Bi4Zr3O12 (Ccc2)
functional: r2SCAN
separation between the self-trapped electron level and the bottom of the conduction band: 1.76 eV
E_ST (electron): 0.17 eV
E_ST (electron localised on a metal or metalloid): 0.17 eV